Simulation summary

Compound & System & Theory & Remark & Result \\
\hline
5-layer stack of WS2 in AbA CaC AbA CaC AcA stacking & sites lettered from the bottom, anions in capitals & HSE06 on r²SCAN+rVV10 geometries & not checked against measurements & CB edge position (K point) vs. top vacuum level -3.804 eV; layer 1 contribution to the CBM (layers counted from the bottom) 0.00 %; layer 2 contribution to the CBM (layers counted from the bottom) 50 %; layer 3 contribution to the CBM (layers counted from the bottom) 0.00 %; layer 4 contribution to the CBM (layers counted from the bottom) 50 %; layer 5 contribution to the CBM (layers counted from the bottom) 0.00 % \\
5-layer stack of WSe2 in AbA CaC BcB CbC BaB stacking & sites lettered from the bottom, anions in capitals & rev-vdW-DF2 with spin-orbit coupling & not checked against measurements & E$_{CBM}$(0.56 Γ→K) − E$_{vac}$ (top side) -4.127 eV; layer 1 contribution to the CBM (layers counted from the bottom) 7 %; layer 2 contribution to the CBM (layers counted from the bottom) 28 %; layer 3 contribution to the CBM (layers counted from the bottom) 48 %; layer 4 contribution to the CBM (layers counted from the bottom) 15 %; layer 5 contribution to the CBM (layers counted from the bottom) 2 % \\